Computed values

Within vdW-DF-cx, Al₄C₅Zr₂ (R-3m) is found to have a crystal density of 4.41 g/cm3, an E_compound − E_competing phases of 33 meV atom⁻¹ and a N(EF) of 0.19 per eV per atom.
Within Eliashberg theory (on r²SCAN's linear response, with PBEsol's spin-orbit correction), Ga₃GeTe₂ (R3m) (spin-orbit: if heavy) is found to have a Tc (isotropic Migdal–Eliashberg) of 0.9 K, a r2SCAN superconducting critical temperature from the anisotropic Eliashberg equations with any spin–orbit coupling (SOC) correction applied of 1.1 K, a dimensionless e-ph coupling constant of 0.53, an ω_log (r2SCAN, with any SOC correction) of 10.2 meV, a Sommerfeld constant from r2SCAN with any spin-orbit coupling correction included of 5.42 mJ/(mol K²) and a London magnetic penetration depth of the defect-free crystal (r2SCAN plus any SOC correction) of 92 nm.
Within HSE06 hybrid DFT, Ag₂MgTe₂ (P-3m1) is found to have an electron Fermi-surface complexity factor calculated with the HSE06 hybrid functional of 6.4, a minimum eigenvalue of the electron effective mass tensor at the HSE06 level of 0.22 m0, a maximum eigenvalue of the electron effective mass tensor at the HSE06 level of 0.24 m0, a minimum vertical separation between the two lowest conduction bands near the CBM (HSE06) of 1.85 eV, an assured electron complexity factor (HSE06) of 2.5 and an assured conduction-band density of states effective mass at the HSE06 level of 0.37 m0.
Within AMSET without the carriers' screening of phonons (r²SCAN's bands fitted to HSE06's, with spin-orbit coupling), Cu₂HgS₂SiTe₂ (C2) is found to have a hole mobility at 600 K (AMSET) of 56 cm²/(V s), a maximum p-type power factor at 600 K from AMSET of 16.9 μW/(cm K²), a p-type Seebeck coefficient S (10¹⁹ cm⁻³, 600 K, AMSET) of 303 uV/K, a dimensionless figure of merit at 600 K, optimized over hole concentration, for an assumed phonon thermal conductivity of 0.45, a second-best-axis μp at 600 K computed with AMSET of 42 cm²/(V s) and a polar optical phonon scattering rate of holes in the pure crystal at 600 K of 66.1 per ps.